According to HSE06 on r2SCAN geometries, an H atom (neighbours Zn at 1.78 Å (which has 4 O); nearest O at 2.42 and 2.59 Å) with the most spin in its sphere at interstitial H (charge 0; as H on metal; nearest metals Zn at 1.8 Å, Zn at 2.7 Å, Ga at 3.0 Å, Ga at 3.3 Å and Ga at 3.3 Å) in InGaZnO4 in the amorphous phase (remark: a learned potential made the glass; this form is never the stable one in HSE06) has an isotropic hyperfine coupling a_iso(¹H) of 1172 MHz, a principal ¹H hyperfine coupling constant of least magnitude of 1170 MHz, a principal hyperfine parameter A_ii of ¹H (second largest in magnitude) of 1173 MHz and an A_max(¹H) (hyperfine principal value of largest magnitude) of 1174 MHz.